Calculations on HCOOH* → HCOO* + H* on acac-precovered Mo(321) (1.8 acac/nm²) (1.67 nm² cell, acac: acetylacetonate) with RPBE//rev-vdW-DF2 (remark: the layer has a lower arrangement that the search missed; any barrier to entering the layer is left out) yield an energy of the transition state relative to the gas-phase reactant of -0.06 eV.
Calculations on the reaction Rh(EtCp)(cod)* → Rh(cod)* + (EtCp)* on Rh(111) precovered with 7.6 O per nm² (1.57 nm² cell, cod: 1,5-cyclooctadiene) with rev-vdW-DF2 (remark: this method missed its lab check on clean surfaces' barriers; the layer has a lower arrangement that the search missed; the layer rearranges into a higher form than its reference, and a lower one may exist; the search may have missed a lower arrangement of the layer; any barrier to entering the layer is left out; the saddle is mainly another motion than the bond's breaking) yield an energy of the transition state relative to the gas-phase reactant of -0.10 eV.
With optB88-vdW//rev-vdW-DF2, we obtain for O loss from RuO4* to give RuO3* and O* on the Al-terminated (100) facet of RuAl already carrying 16.7 H adatoms per nm² (periodic surface cell of 1.07 square nanometres) (remark: the same calculation in rev-vdW-DF2 missed its lab check on clean surfaces' barriers; the saddle has no imaginary mode on a rigid slab; the surface itself rearranges; the layer rearranges into a higher form than its reference, and a lower one may exist) an energy of the transition state relative to the gas-phase reactant of -6.84 eV and an energy of the transition state less that on the clean surface, both relative to the gas of 0.74 eV.
Calculations on the reaction Sc(Me-amd)Cp2* → Sc(cyclo[CCHCHCHCH])(Me-amd)(Cp)* + H* on Al/Sc-terminated Al3Sc(111) precovered with 2.5 CH3CH(CH2)CH3 per nm² (2.03 nm² cell, Me-amd: N,N'-dimethylacetamidinate) with optB88-vdW//rev-vdW-DF2 (remark: the same calculation in rev-vdW-DF2 missed its lab check on clean surfaces' barriers; any barrier to entering the layer is left out) yield an energy of the transition state relative to the gas-phase reactant of -0.27 eV.
Calculations on CO2* scission to CO* + O* on Si-terminated Mo3Si (110) precovered by 17.0 O nm⁻² (periodic surface cell of 1.35 square nanometres) with RPBE//rev-vdW-DF2 (remark: the layer has a lower arrangement that the search missed; the surface itself rearranges; counts from the reactant's rearranged layer; the top may be too high, as its layer is in a higher form than the reactant's; the search may have missed a lower arrangement of the layer; may include a further rebuilding of the surface) yield an energy of the transition state relative to the gas-phase reactant of 2.33 eV.
With optB88-vdW//rev-vdW-DF2, we obtain for HCOOH* dissociation to CHOH* and O* on the Ru(0001) surface at a Cp precoverage of 1.3 nm⁻² (periodic surface cell of 1.59 square nanometres) (remark: the same calculation in rev-vdW-DF2 missed its lab check on clean surfaces' barriers; any barrier to entering the layer is left out) an energy of the transition state relative to the gas-phase reactant of -0.05 eV.
Calculations on the reaction TiCpCl3* → Ti(cyclo[CCHCHCHCH])Cl3* + H* on Al-terminated γ-TiAl(110) precovered with 17.5 Al per nm² (periodic surface cell of 1.37 square nanometres) with rev-vdW-DF2 (remark: this method missed its lab check on clean surfaces' barriers; the barrier may be too low, as DFT didn't follow the whole path; the saddle is mainly another motion than the bond's breaking) yield an energy of the transition state relative to the gas-phase reactant of -0.01 eV.
With r2SCAN+rVV10//rev-vdW-DF2, we obtain for the reaction SiH3Cl* → SiH2Cl* + H* on Si-terminated TaSi2(10-12) precovered with 7.9 CH3O per nm² (1.53 nm² cell) (remark: the same calculation in rev-vdW-DF2 missed its lab check on clean surfaces' barriers; the layer has a lower arrangement that the search missed; the saddle has no imaginary mode on a rigid slab; the surface itself rearranges; the search may have missed a lower arrangement of the layer; may include a further rebuilding of the surface; any barrier to entering the layer is left out; the saddle is mainly another motion than the bond's breaking) an energy of the transition state relative to the gas-phase reactant of -0.44 eV.